Calculated properties

At the HSEsol level, Al4BaSe7 (Pc, monoclinic) shows a high-frequency dielectric constant ε∞ of 5.35, a lowest Γ-point optical vibrational wavenumber of 9 cm^-1 and a maximum zone-center phonon frequency with LO-TO splitting of 445 cm^-1.

According to r²SCANh, AlNOZn (I41md, tetragonal) has a high-frequency dielectric constant ε∞ of 4.54, a lowest Γ-point optical vibrational wavenumber of 119 cm^-1 and a maximum zone-center phonon frequency with LO-TO splitting of 801 cm^-1.

According to DFT (r2SCAN), Be2Ga2O5 (Ima2, orthorhombic) has a high-frequency dielectric constant ε∞ of 3.69, a lowest Γ-point optical vibrational wavenumber of 110 cm^-1 and a maximum zone-center phonon frequency with LO-TO splitting of 1023 cm^-1.

At the r²SCANh level, AsGaGeSi3 (P212121, orthorhombic) shows a high-frequency dielectric constant ε∞ of 11.17, a lowest Γ-point optical vibrational wavenumber of 57 cm^-1 and a maximum zone-center phonon frequency with LO-TO splitting of 493 cm^-1.